DFT results

Na2CoTcO4 (P2/m), element: Tc / PBEsol+U+V / average Hubbard interaction ⟨U⟩ by the linear-response (LR) method 4.42 eV / average intersite interaction V with the ligands from linear-response theory 0.92 eV / d-orbital contribution to the valence band maximum from PBEsol+U+V 24 %
ordered Zr₃N₃I₁.₅Cl₂.₅ (#1) / HSE06 / calculated bandgap 1.84 eV